crystal; space group; theory; result
VMoO2; Pc; r2SCAN+U; formation energy -1.73 eV per atom
orthorhombic Fr1 O4 Pt1 Rb2; Immm, No. 71; r2SCAN shifted to the HSE06 gap; "refractive index at long wavelengths 2.07; electronic permittivity 4.31; refractive index at 589 nm 2.40; birefringence at long wavelengths 0.544; birefringence at 589 nm 0.840; onset of direct absorption at 1 per μm 2.24 eV"